Simulation summary

F_i in amorphous InGaZnO$_{4}$ generated with a cooling rate of 270 K/ps, site-averaged value by DD-PBE0 + transition-state theory with r2SCAN prefactors (remark: a learned potential made the glass; not checked against measurements; a lower hop is often missed; one hop doesn't show how mobile it is) → log₁₀ of the minimum-barrier F site-to-site hop rate (per s), charge -1, at 100 °C -0.1, log₁₀ of the minimum-barrier F site-to-site hop rate (per s), charge -1, at 250 °C 3.7, log₁₀ of the minimum-barrier F site-to-site hop rate (per s), charge -1, at 400 °C 5.7